Mo2STe3 [P3m1], As substituting for Te (site 2 of 3), 1 in 12 by SCAN => theoretical width of the largest electronic gap close to EF 0.204 eV, theoretical energy gap between occupied and unoccupied states 0.000 eV
GeSe2, neutral missing Ge atom (v_Ge) in a sheet, calculated in a cell of 36 atoms by DFT-PBE => vertical height h between the lowest and highest atoms 3.157 Å, average outward relaxation of the first-neighbor shell around the defect 0.188 Å, maximum host-atom displacement Δr_max 0.195 Å
Ca2SeTe [No. 166], Cl substitutional on Se (Cl_Se), substitution level 1/7 by DFT-PBE => theoretical width of the largest electronic gap close to EF 1.644 eV, theoretical energy gap between occupied and unoccupied states 0.000 eV
Cd2Zn2SiGeS8 [C2/m], Sb substituting for Ge, 1 in 4 by optB88-vdW (remark: doubtful: it includes the strain energy of another functional's geometry) => substitutional energy 0.17 eV
HfZrN [No. 31], neutral missing Zr atom (v_Zr), calculated in a cell of 24 atoms by DFT-r2SCAN => electronic DOS in a window of about ±0.4 eV centered on the Fermi energy 0.511 states/eV per atom
CuMnSe2 [R-3m], (11-20) surface, 7.4 Å film by DFT-PBE => average nearest-neighbor distance 2.385 Å, film thickness (nucleus to nucleus) 6.150 Å, shortest interatomic distance 2.300 Å
CuAu-ordered Ga2SbAs [No. 115] by DFT-PBE => length of lattice vector a 4.233 Å, c-axis length 5.983 Å
Pt6LiPd3 [No. 6] by PET-OMat-S (machine-learned potential) => formation enthalpy -0.18 eV per atom
Ca2N [R-3m] by PBE+D3(BJ) (remark: doubtful: it includes the strain energy of another functional's geometry) => formation enthalpy -0.81 eV per atom
Ga3AsSb2 [Imm2], (100) surface, 8.6 Å film by DFT-PBE => VBM depth below vacuum 4.69 eV
ScGaN2(11-20) surface [No. 156], film thickness 6.8 Å by DFT-PBE => electron affinity (EA) 2.51 eV
InBi(100) surface [No. 129], film thickness 4.9 Å by DFT-PBEsol => γ_surf 0.41 J m⁻²
Ge5C [P3m1], (11-20) surface, 5.7 Å film by DFT-PBEsol => vacuum work function 4.62 eV
t-BaSnF4, isolated sheet, number of layers: 2 by DFT-HSE06 (remark: doubtful: the step to a band edge, which was taken from another method's bands, may not hold here) => VBM depth below vacuum 6.26 eV
SnCSi10 [Cm] by DFT-PBE => volume 19.5 Å³/atom
SnGeSb4Te8 [Cm] by HSE06@PBE (remark: doubtful: the step to a band edge, which was taken from another method's bands, may not hold here) => theoretical bandgap energy 0.19 eV
MnVC2 [No. 187] by DFT-PBEsol => length of lattice vector a 2.685 Å, c-axis length 5.283 Å, calculated density 6.541 g/cm3, average nearest-neighbor distance 2.009 Å, shortest interatomic distance 1.980 Å
AlNbO4 [No. 36] by DFT-PBE (remark: doubtful) => directional harmonic mean hole mass ⟨1/mh*⟩⁻¹ 1.476 m_0
In3GaN4(010) surface [No. 8], film thickness 5.2 Å by SCAN => theoretical lowest direct bandgap 0.679 eV
IrO2 [P42/mnm], (100) surface, 11.4 Å film by DFT-PBEsol (remark: doubtful: it includes the strain energy of another functional's geometry) => γ_surf 2.35 J m⁻²
AgAl3(001) surface [No. 12], film thickness 5.0 Å by EAM (force field) => γ_surf 1.07 J m⁻²
Ta3CN2(010) surface [No. 38], film thickness 18.5 Å by DFT-PBE => vacuum work function 4.42 eV
Ta6C2N [P312] by DFT-PBEsol => theoretical bandgap energy 0.00 eV
HfZrN2 [No. 123] by PET-OMat-S (machine-learned potential) => Debye temperature ΘD from the average sound velocity 516.7 K